DFT results

Pb₆Se₅(021) slab [#12]
functional: r2SCAN+rVV10
work function: 3.5 eV

YRhCd₂(130) slab [#63]
functional: r²SCAN
work function: 3.7 eV

Hf₂RuOs(331) slab [#225]
functional: r2SCAN+rVV10
work function: 4.2 eV

Zr₅TaSi₄(130) slab [#83]
functional: r2SCAN+rVV10
work function: 4.0 eV

Nb₄Au(0001) slab [#166]
functional: r²SCAN
work function: 4.3 eV

HfTa₂Te₆(20-1) slab [#12]
functional: vdW-DF-cx
work function: 4.8 eV

Fe3Ni [Cmmm], (100) surface
functional: r²SCAN
work function: 4.1 eV

V₂Cu(010) slab [#71]
functional: r²SCAN
work function: 4.1 eV